Relaxed structures from a DFT study of interstitial C near the interface of nitrided SiO2 on the polar faces of 4H-SiC

They can include metastable forms and reference structures, such as a clean host or a free molecule. Learned potentials proposed many of the starting structures, and made any amorphous part.

A periodic cell (C84H3N13O62Si122), relaxed in HSE06:
284
Lattice="11.0972 0 0 -0.4268 11.089 0 -0.4669 -0.38 26.8402" pbc="T T T"
C 7.996 0.693 0.565
C 3.297 7.287 0.721
C 0.21 7.942 0.716
C 2.035 2.049 0.752
C 10.137 2.931 0.826
C 6.352 6.517 0.779
C 1.219 5.054 0.892
N 8.381 8.782 0.922
N 5.412 9.562 0.899
N 10.55 10.964 0.93
N 5.013 1.372 0.956
N 7.102 3.604 0.995
N 4.198 4.279 1.007
N 9.256 5.822 1.04
N 2.456 10.243 0.974
Si 9.736 1.127 1.335
Si 5.035 7.85 1.315
Si 10.051 9.284 1.329
Si 7.109 10.003 1.283
Si 1.582 0.316 1.393
Si 6.688 1.898 1.373
Si 3.766 2.583 1.394
Si 8.055 7.075 1.439
Si 1.998 8.545 1.36
Si 4.145 10.754 1.392
Si 0.772 3.326 1.452
Si 8.782 4.132 1.456
Si 5.849 4.774 1.458
Si 2.951 5.511 1.453
Si -0.154 6.245 1.498
C 9.687 1.13 3.234
C 4.999 7.771 3.223
C 10.13 9.236 3.235
C 7.133 10.027 3.207
C 1.582 0.374 3.276
C 6.716 1.854 3.261
C 3.718 2.588 3.284
C 0.75 3.33 3.315
C 8.836 4.085 3.32
C 5.862 4.827 3.321
C 2.887 5.562 3.317
C -0.115 6.284 3.344
C 7.985 7.056 3.306
C 1.996 8.494 3.252
C 4.146 10.73 3.274
Si 6.281 0.139 3.896
Si 3.291 0.867 3.911
Si 0.303 1.601 3.903
Si 8.411 2.35 3.906
Si 5.432 3.088 3.914
Si 2.458 3.826 3.931
Si 10.551 4.557 3.941
Si 7.562 5.327 3.939
Si 4.588 6.061 3.923
Si 1.595 6.784 3.928
Si 9.694 7.537 3.927
Si 6.703 8.297 3.88
Si 3.713 9.003 3.883
Si 0.726 9.735 3.894
Si 8.841 10.485 3.865
C 6.278 0.138 5.793
C 3.292 0.872 5.8
C 0.301 1.606 5.79
C 8.414 2.35 5.795
C 5.435 3.093 5.8
C 2.45 3.833 5.81
C 10.55 4.568 5.815
C 7.56 5.324 5.815
C 4.583 6.063 5.805
C 1.59 6.79 5.812
C 9.69 7.537 5.807
C 6.697 8.283 5.783
C 3.713 9.003 5.786
C 0.729 9.735 5.786
C 8.837 10.479 5.766
Si 1.583 0.37 6.405
Si 9.691 1.109 6.401
Si 6.709 1.86 6.424
Si 3.73 2.599 6.418
Si 0.737 3.334 6.416
Si 8.834 4.083 6.413
Si 5.854 4.823 6.428
Si 2.878 5.563 6.422
Si -0.126 6.304 6.417
Si 7.98 7.051 6.425
Si 4.996 7.784 6.425
Si 2.01 8.513 6.43
Si 10.119 9.259 6.419
Si 7.13 10 6.414
Si 4.143 10.729 6.42
C 1.584 0.367 8.282
C 9.689 1.106 8.277
C 6.706 1.865 8.31
C 3.733 2.605 8.293
C 0.736 3.338 8.294
C 8.826 4.091 8.282
C 5.848 4.823 8.313
C 2.879 5.564 8.296
C -0.134 6.312 8.289
C 7.98 7.048 8.315
C 4.992 7.78 8.312
C 2.006 8.514 8.324
C 10.118 9.264 8.309
C 7.126 9.998 8.305
C 4.14 10.729 8.314
Si -0.117 -0.101 8.935
Si 7.986 0.632 8.936
Si 4.997 1.369 8.94
Si 2.035 2.081 8.887
Si 10.091 2.841 8.866
Si 7.131 3.595 8.937
Si 4.144 4.329 8.946
Si 1.163 5.099 8.887
Si 9.266 5.807 8.931
Si 6.27 6.549 8.943
Si 0.29 8.025 8.949
Si 8.411 8.776 8.938
Si 5.42 9.498 8.947
Si 3.288 7.282 8.954
Si 2.43 10.24 8.953
C 2.043 2.073 10.745
C 10.081 2.841 10.713
C 1.162 5.114 10.744
C -0.111 -0.089 10.837
C 7.986 0.639 10.83
C 4.991 1.372 10.832
C 7.136 3.603 10.829
C 4.144 4.331 10.849
C 9.267 5.806 10.827
C 6.27 6.549 10.834
C 8.411 8.786 10.828
C 5.411 9.489 10.845
C 3.277 7.276 10.856
C 0.275 8.024 10.852
C 2.421 10.238 10.859
Si 0.729 3.341 11.137
Si 9.706 1.151 11.434
Si 6.697 1.879 11.439
Si 8.863 4.071 11.437
Si 7.985 7.054 11.424
Si 1.588 0.402 11.499
Si 3.702 2.605 11.458
Si 5.859 4.826 11.471
Si 2.843 5.544 11.477
Si -0.127 6.282 11.476
Si 4.982 7.755 11.488
Si 1.982 8.505 11.471
Si 10.114 9.288 11.466
Si 7.116 10.006 11.45
Si 4.138 10.733 11.457
C 0.727 3.337 12.86
C 9.723 1.181 13.331
C 6.68 1.893 13.307
C 7.99 7.067 13.284
C 1.962 8.499 13.349
C 7.104 10.018 13.335
C 4.133 10.722 13.345
C 3.682 2.62 13.365
C 8.897 4.061 13.357
C 5.893 4.837 13.381
C 2.82 5.508 13.406
C -0.137 6.262 13.419
C 4.961 7.726 13.408
C 10.106 9.323 13.37
C 1.588 0.426 13.486
Si 6.251 0.17 13.941
Si 0.355 1.85 13.885
Si 8.402 2.366 13.923
Si 2.205 3.744 13.872
Si -0.377 4.393 13.89
Si 7.646 5.341 13.903
Si 9.668 7.595 13.934
Si 3.678 8.992 13.912
Si 8.798 10.563 13.937
Si 3.331 0.897 14.002
Si 5.415 3.134 13.985
Si 4.542 5.965 14.049
Si 1.562 6.747 14.029
Si 6.693 8.271 13.958
Si 0.709 9.752 14.052
C 0.737 3.31 15.172
H 6.704 8.265 15.438
O 7.888 5.487 15.519
O 3.472 8.955 15.533
O 3.641 0.977 15.624
O 8.386 2.196 15.562
N 9.471 7.804 15.644
O 8.55 10.746 15.572
N 6.298 0.42 15.683
N 5.368 3.11 15.745
O 4.531 5.667 15.688
N 1.621 6.811 15.789
N 0.721 9.43 15.797
Si 7.919 0.76 16.185
Si 5.056 1.474 16.29
H 0.726 3.28 16.26
Si 2.116 8.44 16.253
Si 8.948 6.341 16.386
O 10.32 5.447 16.561
Si 5.001 4.493 16.733
Si -0.634 8.777 16.677
Si 0.576 6.244 17.042
O 6.115 5.176 17.706
O 8.234 6.751 17.745
O 0.007 7.645 17.666
O 7.917 0.86 17.765
O 3.924 3.923 17.847
O 2.568 8.397 17.779
O 9.792 9.679 17.835
O 4.918 1.528 17.906
O 1.132 5.591 18.422
Si 6.883 6.337 18.517
O 5.976 7.667 18.69
Si 3.989 2.576 18.763
O 0.263 0.647 18.858
O 2.525 1.926 18.928
Si 10.009 10.454 19.232
Si 7.614 0.361 19.26
Si 2.453 8.813 19.317
O 6.012 10.327 19.297
O 2.031 10.367 19.352
Si 1.721 0.708 19.566
Si 5.524 8.828 19.723
Si 0.693 6.292 19.848
O 8.556 10.796 19.77
O 7.449 5.797 19.924
O 3.932 8.746 19.947
O 1.436 7.75 20.03
O 7.407 1.697 20.136
O 10.167 6.137 20.11
O 4.591 2.764 20.244
O -0.385 9.796 20.577
Si 8.807 5.478 20.741
O 8.911 3.854 20.852
O 1.974 4.235 21.04
O 6.189 8.462 21.139
O 1.449 0.826 21.171
Si 7.896 2.679 21.335
C 1.396 5.28 21.269
Si 5.102 2.607 21.764
Si 0.212 10.664 21.839
O 6.53 3.37 21.882
O 5.432 1.071 22.186
O 8.593 6.096 22.211
O 7.614 10.402 22.154
O 8.621 1.819 22.503
Si 6.61 9.197 22.495
O 10.526 0.067 22.765
O 4.007 3.124 22.821
O 1.245 9.897 22.828
Si 8.967 0.317 23.001
Si 1.327 5.72 23.147
O 5.339 9.807 23.274
O 7.351 8.134 23.407
Si 7.753 6.589 23.48
O 2.353 6.919 23.487
Si 5.288 0.228 23.557
O 6.429 5.683 23.691
O 1.875 4.38 23.837
O -0.091 6.105 23.799
O 3.727 0.195 23.878
Si 3.254 3.624 24.149
Si 2.037 10.345 24.176
O 8.618 -0.008 24.566
O 4.608 7.285 24.695
O 6.147 0.856 24.802
O 8.647 6.546 24.805
Si 3.021 7.522 24.821
O 4.297 4.625 24.874
Si 5.343 5.848 24.864
O 2.591 9.053 24.948
O 2.736 2.457 25.143
Si 10.113 6.042 25.146
O 1.513 0.118 25.151
O -0.007 2.184 25.247
O 8.303 2.336 25.367
Si 7.614 0.846 25.525
O 9.957 4.463 25.506
Si 1.455 1.635 25.72
Si 9.755 2.897 25.851
O 6.168 5.911 26.242
O 2.562 6.714 26.156
O -0.302 7.134 26.167
H 0.793 4.679 26.642

A periodic cell (C84H3N13O62Si122, charge -1, net moment 1 μB), relaxed in HSE06:
284
Lattice="11.0972 0 0 -0.4268 11.089 0 -0.4669 -0.38 26.8402" pbc="T T T"
C 8.01 0.705 0.562
C 2.047 2.059 0.747
C 0.238 7.943 0.702
C 10.15 2.95 0.827
C 6.338 6.528 0.801
C 3.355 7.288 0.799
C 1.236 5.066 0.891
N 8.395 8.786 0.919
N 5.425 9.566 0.918
N 10.569 10.968 0.927
N 5.028 1.383 0.958
N 7.117 3.61 1.005
N 4.219 4.287 1.002
N 9.264 5.824 1.033
N 2.486 10.247 0.96
Si 9.755 1.134 1.327
Si 4.981 7.836 1.335
Si 2.09 8.486 1.292
Si 10.077 9.279 1.318
Si 7.112 9.996 1.286
Si 1.613 0.305 1.385
Si 6.698 1.906 1.377
Si 3.784 2.604 1.39
Si 2.985 5.603 1.398
Si 8.054 7.077 1.427
Si 4.161 10.751 1.388
Si 0.792 3.345 1.452
Si 8.792 4.142 1.462
Si 5.855 4.783 1.462
Si -0.136 6.253 1.485
C 9.704 1.136 3.232
C 2.007 8.508 3.243
C 10.146 9.239 3.232
C 7.154 10.032 3.215
C 1.598 0.377 3.274
C 6.73 1.856 3.268
C 3.731 2.591 3.286
C 0.766 3.335 3.317
C 8.85 4.09 3.327
C 5.875 4.83 3.33
C 2.903 5.556 3.31
C -0.099 6.289 3.339
C 8 7.058 3.305
C 5.042 7.788 3.268
C 4.161 10.735 3.279
Si 6.294 0.137 3.894
Si 3.307 0.868 3.906
Si 0.322 1.605 3.895
Si 8.426 2.353 3.903
Si 5.443 3.092 3.912
Si 2.477 3.841 3.923
Si 10.569 4.564 3.935
Si 7.572 5.332 3.937
Si 4.596 6.074 3.917
Si 1.623 6.793 3.906
Si 9.711 7.537 3.916
Si 6.722 8.301 3.892
Si 3.726 8.998 3.877
Si 0.749 9.73 3.882
Si 8.86 10.486 3.858
C 6.291 0.135 5.799
C 3.304 0.871 5.803
C 0.315 1.605 5.791
C 8.427 2.349 5.798
C 5.447 3.091 5.804
C 2.462 3.83 5.814
C 10.564 4.567 5.817
C 7.572 5.325 5.82
C 4.595 6.061 5.812
C 1.603 6.79 5.809
C 9.704 7.536 5.807
C 6.72 8.284 5.801
C 3.724 9.004 5.793
C 0.74 9.736 5.788
C 8.853 10.48 5.768
Si 1.595 0.366 6.401
Si 9.705 1.108 6.397
Si 6.72 1.857 6.42
Si 3.74 2.598 6.414
Si 0.752 3.333 6.411
Si 8.847 4.083 6.408
Si 5.864 4.823 6.424
Si 2.89 5.562 6.415
Si -0.11 6.304 6.41
Si 7.996 7.05 6.426
Si 5.01 7.784 6.419
Si 2.021 8.511 6.423
Si 10.133 9.257 6.414
Si 7.146 9.998 6.415
Si 4.154 10.725 6.417
C 1.593 0.361 8.286
C 9.7 1.1 8.28
C 6.716 1.859 8.314
C 3.743 2.599 8.297
C 0.745 3.333 8.298
C 8.837 4.085 8.284
C 5.857 4.818 8.317
C 2.887 5.56 8.3
C -0.124 6.306 8.292
C 7.992 7.042 8.322
C 5.002 7.775 8.318
C 2.014 8.508 8.328
C 10.128 9.258 8.313
C 7.137 9.994 8.313
C 4.149 10.724 8.319
Si -0.107 -0.109 8.934
Si 7.996 0.627 8.934
Si 5.005 1.362 8.938
Si 2.044 2.074 8.886
Si 10.101 2.834 8.863
Si 7.139 3.59 8.933
Si 4.152 4.324 8.944
Si 1.172 5.093 8.885
Si 9.277 5.801 8.929
Si 6.28 6.544 8.942
Si 0.3 8.018 8.949
Si 8.422 8.77 8.939
Si 5.428 9.492 8.946
Si 3.296 7.276 8.954
Si 2.438 10.231 8.953
C 2.049 2.061 10.75
C 10.087 2.83 10.714
C 1.167 5.102 10.748
C -0.105 -0.102 10.843
C 7.993 0.63 10.832
C 4.996 1.36 10.836
C 7.141 3.594 10.829
C 9.274 5.796 10.831
C 6.277 6.541 10.839
C 8.419 8.775 10.835
C 5.417 9.479 10.85
C 4.149 4.323 10.854
C 3.282 7.266 10.864
C 0.281 8.012 10.86
C 2.426 10.223 10.869
Si 0.735 3.329 11.136
Si 9.713 1.139 11.432
Si 6.703 1.869 11.433
Si 8.868 4.06 11.431
Si 7.992 7.043 11.427
Si 7.123 9.995 11.448
Si 1.593 0.389 11.502
Si 3.707 2.595 11.456
Si 5.865 4.817 11.469
Si 2.846 5.535 11.48
Si -0.121 6.27 11.479
Si 4.987 7.747 11.489
Si 1.985 8.489 11.483
Si 10.121 9.276 11.473
Si 4.142 10.719 11.459
C 0.732 3.32 12.862
C 9.727 1.166 13.331
C 6.683 1.88 13.303
C 7.994 7.052 13.292
C 7.11 10.003 13.335
C 3.686 2.606 13.367
C 8.899 4.046 13.353
C 5.899 4.826 13.382
C 2.819 5.493 13.416
C -0.137 6.242 13.428
C 4.964 7.715 13.415
C 1.961 8.474 13.372
C 10.111 9.305 13.386
C 4.133 10.702 13.353
C 1.59 0.408 13.498
Si 6.255 0.154 13.93
Si 0.357 1.835 13.888
Si 8.406 2.353 13.914
Si 2.208 3.729 13.875
Si -0.377 4.375 13.887
Si 7.653 5.325 13.909
Si 9.671 7.572 13.946
Si 3.676 8.971 13.93
Si 8.802 10.549 13.938
Si 3.334 0.883 14.002
Si 5.42 3.123 13.978
Si 4.544 5.952 14.043
Si 6.697 8.258 13.96
Si 1.553 6.716 14.062
Si 0.715 9.732 14.073
C 0.732 3.298 15.175
H 6.712 8.256 15.441
O 7.909 5.452 15.527
O 3.648 0.968 15.624
O 8.389 2.19 15.554
O 3.463 8.915 15.554
O 8.552 10.74 15.575
N 6.304 0.405 15.669
N 5.38 3.103 15.741
O 4.526 5.659 15.683
N 9.481 7.765 15.657
N 1.593 6.757 15.837
N 0.725 9.4 15.824
Si 7.919 0.756 16.174
Si 5.07 1.463 16.271
H 0.718 3.27 16.263
Si 2.113 8.383 16.28
Si 8.942 6.318 16.418
Si 4.99 4.485 16.723
O 10.306 5.433 16.676
Si 10.453 8.755 16.689
Si 0.566 6.229 17.15
O 6.067 5.195 17.719
O 8.17 6.769 17.735
O 0.008 7.66 17.706
O 7.883 0.881 17.751
O 3.9 3.896 17.815
O 2.596 8.264 17.799
O 9.711 9.634 17.827
O 4.944 1.511 17.888
Si 6.815 6.384 18.512
O 1.079 5.617 18.581
Si 3.96 2.531 18.703
O 5.908 7.714 18.681
O 0.227 0.597 18.765
O 2.499 1.861 18.778
Si 7.555 0.386 19.241
O 1.984 10.305 19.201
Si 9.946 10.444 19.201
Si 2.417 8.758 19.311
O 5.958 10.35 19.289
Si 1.701 0.644 19.432
O 8.937 -0.244 19.744
Si 5.471 8.859 19.742
O 7.341 5.902 19.949
O 0.211 3.156 20.002
Si 0.584 6.33 19.994
O 3.881 8.762 19.983
O 7.301 1.714 20.113
O 10.037 6.204 20.088
O 1.368 7.774 20.071
O 4.469 2.708 20.213
O -0.447 9.826 20.561
Si 8.696 5.538 20.749
O 8.729 3.907 20.8
O 1.501 0.787 21.043
C 0.147 3.067 21.12
O 6.15 8.522 21.159
Si 7.758 2.716 21.309
O 1.041 5.567 21.346
Si 4.98 2.592 21.74
O 6.384 3.391 21.845
Si 0.177 10.73 21.785
O 7.679 10.387 22.138
O 5.33 1.081 22.219
O 8.51 6.081 22.244
O 8.486 1.864 22.475
Si 6.638 9.228 22.514
O 10.509 0.25 22.669
O 3.843 3.139 22.721
O 1.176 9.992 22.805
Si 1.249 5.778 22.937
Si 8.943 0.39 22.972
O 2.401 6.87 23.074
O 5.428 9.886 23.347
O 7.321 8.128 23.424
Si 7.691 6.574 23.534
Si 5.265 0.268 23.62
O 1.766 4.411 23.594
O 6.351 5.698 23.741
O -0.075 6.213 23.74
Si 3.311 7.982 23.788
O 3.717 0.142 23.982
Si 3.112 3.672 24.054
Si 1.964 10.336 24.194
O 8.602 0.062 24.533
O 4.452 7.265 24.667
O 6.133 0.942 24.824
O 4.16 4.637 24.799
O 8.647 6.532 24.813
O 2.399 8.906 24.791
Si 5.202 5.862 24.878
O 2.608 2.51 25.05
Si 10.15 6.074 25.104
O 1.471 0.112 25.181
O -0.057 2.155 25.244
O 8.291 2.393 25.374
O 10.016 4.484 25.447
Si 7.612 0.9 25.536
Si 1.411 1.642 25.723
Si 9.753 2.937 25.854
O -0.262 7.133 26.145
O 6.039 5.931 26.241
H 0.793 4.69 26.641

A periodic cell (C84H3N13O62Si122, charge -2), relaxed in HSE06:
284
Lattice="11.0972 0 0 -0.4268 11.089 0 -0.4669 -0.38 26.8402" pbc="T T T"
C 8.015 0.697 0.577
C 0.214 7.944 0.681
C 2.049 2.046 0.758
C 10.155 2.938 0.832
C 6.343 6.531 0.793
C 3.368 7.309 0.831
C 1.241 5.069 0.889
N 8.395 8.789 0.93
N 5.43 9.572 0.929
N 10.57 10.967 0.941
N 5.033 1.385 0.965
N 7.12 3.609 1.005
N 4.219 4.29 1.01
N 9.261 5.82 1.046
N 2.488 10.253 0.973
Si 9.759 1.133 1.335
Si 4.993 7.844 1.342
Si 2.083 8.492 1.28
Si 10.076 9.279 1.325
Si 7.116 10 1.292
Si 1.614 0.307 1.394
Si 6.703 1.906 1.374
Si 3.783 2.606 1.382
Si 0.798 3.345 1.441
Si 2.986 5.611 1.388
Si 8.057 7.075 1.423
Si 4.163 10.755 1.388
Si 8.798 4.14 1.453
Si 5.857 4.787 1.452
Si -0.134 6.253 1.468
C 9.707 1.139 3.241
C 2.001 8.514 3.242
C 10.144 9.246 3.241
C 7.157 10.037 3.224
C 1.599 0.38 3.284
C 6.733 1.861 3.269
C 3.734 2.596 3.286
C 0.77 3.341 3.314
C 8.853 4.092 3.326
C 5.879 4.836 3.327
C 2.907 5.564 3.31
C -0.097 6.295 3.333
C 8.003 7.064 3.307
C 5.05 7.796 3.277
C 4.163 10.74 3.282
Si 6.295 0.144 3.893
Si 3.309 0.875 3.904
Si 0.325 1.613 3.894
Si 8.429 2.359 3.902
Si 5.445 3.099 3.907
Si 2.48 3.849 3.916
Si 10.573 4.571 3.926
Si 7.576 5.337 3.932
Si 4.6 6.08 3.912
Si 1.624 6.799 3.899
Si 9.714 7.542 3.912
Si 6.727 8.307 3.895
Si 3.725 9.003 3.87
Si 0.748 9.735 3.884
Si 8.861 10.493 3.862
C 6.293 0.145 5.8
C 3.306 0.881 5.804
C 0.316 1.616 5.792
C 8.428 2.358 5.799
C 5.449 3.101 5.802
C 2.464 3.84 5.811
C 10.566 4.577 5.813
C 7.575 5.334 5.818
C 4.599 6.07 5.811
C 1.605 6.799 5.806
C 9.707 7.545 5.806
C 6.724 8.294 5.805
C 3.725 9.013 5.791
C 0.741 9.745 5.792
C 8.854 10.49 5.773
Si 1.596 0.377 6.397
Si 9.707 1.119 6.395
Si 6.722 1.868 6.417
Si 3.742 2.608 6.409
Si 0.754 3.344 6.406
Si 8.85 4.093 6.404
Si 5.867 4.833 6.419
Si 2.892 5.572 6.408
Si -0.108 6.313 6.404
Si 7.999 7.059 6.423
Si 5.012 7.793 6.414
Si 2.023 8.521 6.418
Si 10.135 9.267 6.411
Si 7.148 10.009 6.414
Si 4.155 10.735 6.412
C 1.595 0.376 8.283
C 9.701 1.115 8.279
C 6.718 1.873 8.313
C 3.745 2.613 8.294
C 0.747 3.347 8.295
C 8.839 4.098 8.282
C 5.86 4.83 8.314
C 2.889 5.572 8.295
C -0.122 6.318 8.288
C 7.994 7.053 8.32
C 5.004 7.788 8.314
C 2.016 8.521 8.324
C 10.129 9.271 8.31
C 7.138 10.008 8.312
C 4.151 10.737 8.316
Si -0.106 -0.094 8.928
Si 7.997 0.641 8.932
Si 5.008 1.376 8.934
Si 2.046 2.089 8.881
Si 10.103 2.849 8.861
Si 7.142 3.604 8.931
Si 4.154 4.337 8.939
Si 1.175 5.107 8.881
Si 9.279 5.814 8.926
Si 6.281 6.556 8.937
Si 3.299 7.289 8.947
Si 0.302 8.031 8.942
Si 8.422 8.783 8.934
Si 5.43 9.505 8.942
Si 2.44 10.246 8.946
C 2.051 2.08 10.744
C 10.089 2.848 10.712
C 1.17 5.12 10.743
C -0.103 -0.083 10.835
C 7.994 0.646 10.831
C 4.999 1.378 10.832
C 7.144 3.61 10.829
C 4.152 4.338 10.849
C 9.276 5.811 10.828
C 6.278 6.555 10.835
C 8.419 8.792 10.827
C 5.418 9.494 10.845
C 3.284 7.281 10.856
C 0.283 8.029 10.851
C 2.428 10.243 10.858
Si 0.737 3.348 11.133
Si 9.714 1.157 11.43
Si 6.705 1.886 11.434
Si 8.87 4.076 11.434
Si 7.993 7.059 11.419
Si 7.123 10.011 11.444
Si 1.595 0.408 11.492
Si 3.709 2.612 11.453
Si 5.866 4.832 11.468
Si 2.849 5.551 11.475
Si -0.118 6.288 11.474
Si 4.988 7.76 11.486
Si 1.989 8.509 11.468
Si 10.122 9.294 11.46
Si 4.144 10.737 11.452
C 0.731 3.344 12.858
C 9.728 1.186 13.329
C 6.685 1.897 13.303
C 7.994 7.072 13.279
C 1.966 8.502 13.348
C 7.109 10.021 13.33
C 4.137 10.723 13.341
C 3.687 2.625 13.361
C 8.902 4.065 13.358
C 5.898 4.84 13.382
C 2.822 5.514 13.408
C -0.133 6.267 13.421
C 4.965 7.729 13.41
C 10.111 9.329 13.365
C 1.592 0.431 13.48
Si 6.254 0.173 13.933
Si 0.36 1.856 13.881
Si 8.406 2.37 13.922
Si 2.21 3.75 13.87
Si -0.372 4.4 13.89
Si 7.651 5.348 13.903
Si 9.671 7.6 13.931
Si 3.679 8.994 13.914
Si 8.802 10.567 13.931
Si 3.335 0.9 13.993
Si 5.419 3.137 13.983
Si 1.563 6.752 14.044
Si 6.697 8.275 13.954
Si 0.715 9.757 14.047
Si 4.543 5.965 14.05
C 0.74 3.315 15.171
H 6.71 8.271 15.434
O 7.898 5.497 15.515
O 3.468 8.955 15.532
O 3.639 0.976 15.615
O 8.385 2.195 15.561
N 9.464 7.82 15.633
O 8.548 10.751 15.564
N 6.297 0.419 15.672
N 5.368 3.106 15.741
O 4.521 5.656 15.686
N 1.615 6.815 15.804
N 0.722 9.442 15.788
Si 7.915 0.758 16.183
Si 5.053 1.471 16.285
H 0.731 3.287 16.259
Si 2.112 8.445 16.265
Si 8.944 6.363 16.392
O 10.313 5.47 16.575
Si 5.001 4.486 16.736
Si 10.458 8.797 16.665
Si 0.569 6.261 17.083
O 6.125 5.181 17.677
O 8.203 6.795 17.728
O -0.003 7.677 17.654
O 7.899 0.849 17.759
O 2.567 8.42 17.785
O 9.777 9.702 17.809
O 4.915 1.514 17.894
O 3.945 3.911 17.861
O 1.1 5.613 18.46
Si 6.87 6.339 18.517
O 5.94 7.648 18.708
O 0.242 0.66 18.822
Si 3.985 2.554 18.771
O 2.509 1.923 18.872
Si 9.997 10.464 19.217
Si 7.591 0.335 19.255
Si 2.419 8.816 19.335
O 5.992 10.302 19.281
O 2.012 10.381 19.343
Si 1.698 0.724 19.541
Si 5.495 8.814 19.746
O 8.536 10.774 19.75
O 7.439 5.761 19.894
Si 0.676 6.276 19.938
O 1.373 7.776 20.005
O 3.904 8.753 19.956
O 7.383 1.665 20.13
O 10.121 6.134 20.121
O 4.587 2.661 20.251
O -0.393 9.83 20.56
O 8.88 3.814 20.818
Si 8.781 5.445 20.752
O 2.009 4.274 20.973
O 1.416 0.872 21.134
O 6.178 8.462 21.151
Si 7.877 2.647 21.332
C 1.376 5.251 21.352
Si 5.09 2.505 21.784
Si 0.209 10.701 21.823
O 6.503 3.301 21.887
O 5.418 0.962 22.204
O 8.464 5.999 22.215
O 7.637 10.367 22.16
O 8.606 1.793 22.495
Si 6.638 9.159 22.521
O 10.525 0.081 22.759
O 4.013 2.982 22.843
O 1.259 9.954 22.781
O 2.391 7.048 22.88
Si 8.966 0.301 23.01
Si 1.378 5.732 23.282
O 5.393 9.751 23.342
O 7.401 8.092 23.404
Si 7.685 6.517 23.515
Si 5.292 0.156 23.609
O 1.831 4.172 23.61
O -0.214 6.074 23.637
O 6.3 5.717 23.713
O 3.752 0.046 23.993
Si 3.194 3.55 24.111
Si 1.993 10.258 24.204
Si 2.759 7.363 24.45
O 8.622 -0.015 24.573
O 4.35 7.19 24.702
O 6.161 0.843 24.815
O 8.597 6.412 24.816
O 4.25 4.524 24.855
Si 5.186 5.829 24.884
O 2.352 8.867 24.892
O 1.849 6.166 24.981
O 2.726 2.388 25.145
Si 10.138 6.034 25.07
O 1.487 0.064 25.169
O -0.021 2.123 25.257
O 8.318 2.336 25.372
Si 7.627 0.849 25.539
O 10.026 4.452 25.506
Si 1.447 1.59 25.725
Si 9.777 2.902 25.852
O -0.413 7.173 26.133
O 6.059 5.948 26.236
H 0.828 4.727 26.639
